DFT (PBEsol) run on delafossite AgInO2 [R-3m], Pb substituting for Ag, 1 in 7 finished: ΔE_sub = -0.05 eV
DFT (PBE) run on (100) tetragonal hafnium(IV) oxide surface, 8.8 Å film finished: electron affinity χ = 1.73 eV; vs observed: HfO2 (phase not stated): electron affinity = 2.7 eV